formula & space group & system & theory & remark & result \\
\hline
M-phase (P21/c) ZrO$_2$ (001) film with 6 layers of metal ions and vacuum on both sides & - & at +1.5% biaxial strain, bare & r²SCAN+rVV10 & not checked against measurements & mean metal–ligand bond distance ⟨d⟩ in metal layer 1 numbered from the surface and averaged over the two faces 2.072 Å; mean metal–ligand bond distance ⟨d⟩ in metal layer 2 numbered from the surface and averaged over the two faces 2.138 Å; mean metal–ligand bond distance ⟨d⟩ in metal layer 3 numbered from the surface and averaged over the two faces 2.149 Å \\
a-InGaZnO$_4$ model prepared by cooling at 3 K/ps & - & 96 O atoms, defect-free, quenched sample 2 & LAK on r²SCAN geometries & such values missed their lab check; a learned potential made the glass & all-site mean magnitude of C_Q (e²qQ/h) for ¹⁷O 3.59 MHz; average absolute ¹⁷O NQCC (C_Q) across the 54 sites bonded to 3 metal cations 4.42 MHz; average absolute ¹⁷O NQCC (C_Q) across the 42 sites bonded to 4 metal cations 2.53 MHz \\
silylated SiO$_2$ (α-cristobalite, (101) face) with 2.4 –OSi(CH₃)₃ and 2.4 residual OH per nm² & - & surface C atom (bonded to 2 H and Si, and to C of the adsorbate; 0.3 Å below the adsorbate-free surface's top heavy atom) beside reacted CF2 (turned into CHF2 (with H from the slab, on C)), coverage 0.61 per nm² & r²SCAN ΔSCF on r²SCAN+rVV10 geometries & its lab check passed, but had no case like this; one of several forms of this termination; other products may be lower & C 1s core ionization energy (relative to the vacuum level of the surface with no adsorbate, calibrated using one experimental peak) 289.72 eV \\
Pt_2/ML-WSe$_2$ (ML = monolayer) & - & lowest form found, unreacted with the surface & rev-vdW-DF2 & the same calculation in r2SCAN+rVV10 missed its lab check; the program warned about an electronic state; the flat form isn't level & binding energy per atom relative to free atoms (positive = bound) 2.90 eV \\
Mn at the Σ7 (21-30)[0001] symmetric tilt grain boundary in hcp Ru & - & substituting for Ru, 3.28 solute atoms per nm² & PBEsol + Landauer transport & the same calculation in r2SCAN missed its lab check on pure metals' clean boundaries; what a magnetic solute adds depends strongly on the functional; may not be converged & ΔRA relative to the clean boundary 0.146 fΩ m²; resistance-area product 0.725 fΩ m²; average reflection probability R 51.4 %; Landauer conductance per unit area 0.7085 ×10¹⁵ S/m² \\
free-standing (110) slab of cubic (Fm-3m) HfO$_2$ with 8 cation layers & - & with 3 H2O taken up on each face per 36 Å² cell & LDA on r²SCAN+rVV10 geometries & not checked against measurements; the film left that phase as it relaxed, and what it became depends on the search & surface excess energy per unit area relative to the parent crystal and gaseous H$_2$O at 0 K, averaged over both sides -1.055 J/m2; energy with respect to the bulk monoclinic (P21/c) phase and isolated H$_2$O at 0 K -129.6 meV per cation \\
the reaction SiH2I2* → SiHI2* + H* on Si-terminated hexagonal MoSi2(10-11) & - & - & harmonic transition-state theory on optB88-vdW//rev-vdW-DF2 & the same calculation in rev-vdW-DF2 missed its lab check on barriers; the saddle is mainly another motion than the bond's breaking; further bonds break past the saddle & log10(k$_1$/s⁻¹), forward step, T = 200 °C 10.1; log10(k$_1$/s⁻¹), forward step, T = 300 °C 10.4; log10(k$_1$/s⁻¹), forward step, T = 400 °C 10.7; log10 of the reactive sticking coefficient at 300 °C -0.5 \\
one Cl atom replacing one O atom in amorphous In-Ga oxide (In:Ga atomic ratio 1:1) & - & - & r2SCAN & a learned potential made the glass; not checked against measurements; the sites that gave a value needn't be typical & RMS deviation of the O vacancy filling reaction energy from its site average (source ½Cl$_2$, q = 0 unfilled and +1 filled, electron chemical potential at the CBM) 0.52 eV \\
gas-phase reaction TaF4(NH2) → TaF3(NH2) + F & - & - & a collision-limit estimate on ωB97M-V//PBE0-D3(BJ) & not checked against measurements & maximum possible log10 k∞ at 200 °C, k∞ in s⁻¹ -48.0; maximum possible log10 k∞ at 300 °C, k∞ in s⁻¹ -36.4; maximum possible log10 k∞ at 400 °C, k∞ in s⁻¹ -28.3 \\
wz-Al$_{0.75}$Sc$_{0.25}$N with a cation-site In concentration of 8.33% & - & stress-free, one quasi-random Al32Sc12In4N48 cell, single domain & r²SCAN+rVV10 & this method missed its lab check & piezoelectric charge coefficient (d33) 13.5 pm/V; piezoelectric charge coefficient (d31) -5.2 pm/V; piezoelectric charge coefficient (d15) -3.1 pm/V; d$_{33}$,f of a substrate-clamped film along the c axis 8.26 pm/V \\
POF$_3$* on Ir(111) & - & - & rev-vdW-DF2 & - & shortest O–Ir bond length between adsorbate and surface 2.12 Å; shortest P–Ir bond length between adsorbate and surface 2.30 Å; d_O–P of the adsorbed species 1.82 Å; max. P-F bond length (adsorbate) 1.63 Å \\
H-terminated Si$_{0.5}$Ge$_{0.5}$(100)-(2×1) (one H per dimer atom) & - & C atom (in C12H15Ru; bonded to H, 2 C and Ru; one of 7 alike) of reacted (benzene)(1,3-cyclohexadiene)ruthenium (turned into C12H15Ru (with H from the slab, on Si)), coverage 0.82 per nm² & HSE06 ΔSCF on r²SCAN+rVV10 geometries & its lab check passed, but had no case like this; one random arrangement of the alloy; other products may be lower & C 1s core ionization energy (relative to the vacuum level of the surface with no adsorbate, calibrated using one experimental peak) 289.40 eV \\
the gas-phase dissociation S3⁺ (rearranged) → S2 + S⁺ & - & parent molecule: trisulfur & ωB97M-V//ωB97X-D3(BJ) & not checked against measurements & 0 K dissociation energy 3.92 eV \\
HfZrO4 & Pc & Pt on Hf's site, net spin 1 μB at charge -1 and 0 μB at charge -2, in a metastable form at charge -2 & HISS & one vibration describes it poorly; the host also self-traps holes; such values missed their lab check & emission FWHM at 0 K for hole capture in charge state -2 0.49 eV \\
initially clean (100) surface of MgO after 0.7 O per nm² have each been replaced by 2 Cl & - & 1.41 nm² cell & HSE06//r²SCAN+rVV10 & - & highest occupied state of the slab's upper half relative to the vacuum level -6.61 eV; LUMO level of the upper half of the slab relative to vacuum -1.65 eV \\
TiN & Fm-3m, #225 & manganese diffusing interstitially & r2SCAN & - & net Bader charge of the Mn atom in the transition state 0.36 e; magnetic moment of Mn at the transition state 0.0 Bohr magnetons; transition-state relaxation volume 16.6 Å^3; shortest Mn-N interatomic distance at the saddle point 1.80 Å; shortest Mn-Ti interatomic distance at the saddle point 1.83 Å \\
wz-AlN with a cation-site Lu concentration of 8.33% & - & (0001) film at -1% biaxial strain, one quasi-random Al44Lu4N48 cell & r2SCAN & not checked against measurements & open-circuit longitudinal sound velocity along the c axis 9.57 km/s \\
antipolar orthorhombic ZrO$_2$ (Pbca) with 12.5% of the cations replaced by Ta and 6.25% of the anions by N & - & stress-free, one quasi-random Zr28Ta4O60N4 cell & r²SCAN+rVV10 & - & V/N$_{cation}$ 33.32 Å^3 \\
diamond cubic Si & Fd-3m & C on Si's site, neutral & PBEsol & - & separation between the carbon atom and each of its 4 nearest silicon atoms 2.01 Å; C–Si stretching force constant for the 4 nearest Si neighbors 5.4 eV/Å² \\
4H-SiC(0001) surface with each topmost Si atom capped by one H atom & - & O atom (in ClMoO2; bonded to Mo; one of 2 alike) of the adsorbed product of the step Si-H* + MoO2Cl2 → Si-MoO2Cl* + HCl, coverage 1.02 per nm² & HSE06 ΔSCF on r²SCAN+rVV10 geometries & its lab check passed, but had no case like this; the product may have lower forms; less sure, as electrons probably drifted into a level that the hole pulls down & O 1s core ionization energy (relative to the vacuum level of the surface with no adsorbate, calibrated using one experimental peak) 536.27 eV \\
MoO$_2$(CH$_3$)Br* on Mo(111) & - & - & rev-vdW-DF2 & - & shortest bond between an Mo atom of the adsorbate and an Mo atom of the surface 2.50 Å; shortest Br–Mo bond length between adsorbate and surface 2.52 Å; shortest C–Mo bond length between adsorbate and surface 2.35 Å; shortest O–Mo bond length between adsorbate and surface 2.00 Å; d_Mo–Br of the adsorbed species 2.74 Å; d_Mo–C of the adsorbed species 2.51 Å \\
LaSi$_2$ & I4$_1$/amd, #141 & 0.2 at.% excess Si & RPBE + transition-state theory with r²SCAN vibrations & the same calculation in r2SCAN missed its lab check on diffusion in compounds; leaves out a mechanism that could be faster; a lower path may exist & activation energy for net-transport (non-tracer) diffusion of whole formula units in the basal plane at 300 °C 2.78 eV; common logarithm of the basal-plane net-transport diffusivity (not the tracer value) of whole formula units in cm²/s at 100 °C -39.6; common logarithm of the basal-plane net-transport diffusivity (not the tracer value) of whole formula units in cm²/s at 300 °C -26.4; common logarithm of the basal-plane net-transport diffusivity (not the tracer value) of whole formula units in cm²/s at 400 °C -22.8 \\
the reaction SiCl2I2* → SiCl2I* + I* on Ru/Si-terminated CsCl-type RuSi(110) & - & - & harmonic transition-state theory on optB88-vdW//rev-vdW-DF2 & the same calculation in rev-vdW-DF2 missed its lab check on barriers; it probably has a faster way to split & log10(k$_1$/s⁻¹), forward step, T = 200 °C 12.2; log10(k$_1$/s⁻¹), forward step, T = 300 °C 12.4; log10(k$_1$/s⁻¹), forward step, T = 400 °C 12.5; 300 °C reverse rate constant per site at unit coverages, log10(k/s⁻¹) -3.0; log10 of the reactive sticking coefficient at 300 °C 0.0 \\
gas-phase reaction Al(CH3CH(CH2)CH3)2Cl → Al(CH3CH(CH2)CH3)(CH3CHCH2)Cl + CH3 & - & - & ωB97M-V//PBE0-D3(BJ) in PySCF & not checked against measurements & reaction enthalpy Δ$_r$H at T = 298 K 326.4 kJ/mol \\
Y2ReC2 & Pnma & r2SCAN structure, axes b < a < c & r2SCAN & - & ballistic-limit conductance per cross-sectional area, current crossing the (111) plane 0.298 ×10¹⁵ S/m² \\
dissociation of adsorbed RuF4 into RuF3* and F* on Al-terminated RuAl(100) & - & - & r²SCAN+rVV10//rev-vdW-DF2 & this method puts whole depositions too far uphill & ΔE of reaction with adsorbates at infinite separation 0.58 eV \\
non-crystalline In–Ga–Zn oxide with [In]:[Ga]:[Zn] = 2:1:1 & - & O atom (bonded to 3 In at 2.08 to 2.25 Å), defect-free, quenched sample 6 & r2SCAN & such values missed their lab check; a learned potential made the glass & NQCC C_Q for ¹⁷O 3.60 MHz; quadrupolar asymmetry parameter η$_Q$ 0.80 \\
borophosphosilicate glass with three B and two P to 14 Si (modelled as Si28B6P4O75) & - & one triplet O2 molecule & r²SCAN+rVV10 & not checked against measurements; the glass is a bond-switching model; the search can miss sites where the gas takes an electron or reacts & median permeation barrier over 5 cells (highest point on the lowest-barrier path through the glass, relative to the free gas) 0.46 eV; ZPVE-corrected permeation energy barrier (top of the easiest percolation path through the glass, free gas taken as zero, median over 5 cells) 0.51 eV; 5-cell median of the bottleneck energy on the easiest diffusion path through the glass, relative to the most stable site 0.71 eV; ZPVE-corrected diffusion energy barrier (top of the easiest percolation path through the glass, lowest-energy site taken as zero, median over 5 cells) 0.73 eV \\
WC & P-6m2, #187 & free-standing wire, 1.33 nm across and running along [0001],, 38 atoms per repeat, as W19C19 & PBEsol on rescaled r²SCAN geometries & this method missed its lab check on elements' work functions; partly reconstructed from the ideal cut & work function Φ 5.01 eV \\
ZrC & Fm-3m, #225 & brittle cleavage parallel to the (100) crystallographic plane & r2SCAN & this method missed its lab check; leaves out plastic flow and lattice trapping & minimum Griffith mode-I fracture toughness over crack-front directions 1.21 MPa m^0.5; maximum Griffith mode-I fracture toughness over crack-front directions 1.22 MPa m^0.5 \\
a-AlF$_3$ & - & reaction Al* + 3 F* + PMe3(g) → Al vacancy + AlF3(PMe3)(g) at a top Al atom (originally bonded to 5 F), 1.39 nm² cell & rev-vdW-DF2//r²SCAN+rVV10 & not checked against measurements; one site of one small amorphous model & ΔE$_{overall}$ per atom removed 2.18 eV \\
non-crystalline In–Ga–Zn oxide with [In]:[Ga]:[Zn] = 5:1:6 & - & O atom (bonded to 1 In and 3 Zn; 2.89 Å from the defect) at an O vacancy (charge +2; the missing O was bonded to 1 In, 1 Ga and 2 Zn; nearest metals In at 2.2 Å, Zn at 2.6 Å, Zn at 2.8 Å, Ga at 2.9 Å and Zn at 3.0 Å) & r2SCAN & not checked against measurements; a learned potential made the glass; the structure isn't a minimum in HSE06; without the cell's charged background, about 0.2 eV higher per unit of positive charge; with the core hole its sign may differ & initial-state O 1s core-level binding energy shift relative to the O average in the defect-free film 0.40 eV; initial-state O 1s core-level binding energy shift relative to the same atom in the defect-free structure 0.41 eV \\